Computed values

Calculations on Ce<sub>2</sub>CaK<sub>3</sub>O<sub>6</sub> (C2/m, no. 12) with HSE06 hybrid DFT yield a computed band gap of 0.51 eV.

Calculations on WCa<sub>2</sub>O<sub>5</sub> (C2, no. 5) with HSE06 hybrid DFT yield a computed least direct gap of 5.26 eV, a computed band gap with spin-orbit coupling of 5.00 eV and a computed least direct gap with spin-orbit coupling of 5.16 eV.

With r²SCAN+rVV10, we obtain for PdSr<sub>3</sub>Ba (Pmn2<sub>1</sub>, no. 31) a net magnetic moment of 0.07 μB/atom.

Calculations on Ti<sub>3</sub>Bi<sub>6</sub>TeO<sub>18</sub> (P1, no. 1) with r2SCAN meta-GGA yield a computed band gap of 2.87 eV.

Calculations on PdRhAs (F-43m, no. 216) with r2SCAN meta-GGA yield a states at the Fermi level per eV per atom of its element (Rh 4d) of 0.74, a states at the Fermi level per eV per atom of its element (Pd 4d) of 0.41, a states at the Fermi level per eV per atom of its element (As 4s) of 0.040 and a states at the Fermi level per eV per atom of its element (As 4p) of 0.46.

Calculations on C10H4O2S4 (P-1) with r²SCAN+rVV10 yield a distance to the next valence band of 0.32 eV.

With r2SCAN meta-GGA, we obtain for Ti<sub>2</sub>Se<sub>3</sub> (C2/m, no. 12) a formation energy of -1.32 eV/atom.

Calculations on Pt<sub>5</sub>Sc (C2/m, no. 12) with r2SCAN meta-GGA yield an interband ε2 (3 eV) of 19 and an interband ε2 (5 eV) of 8.2.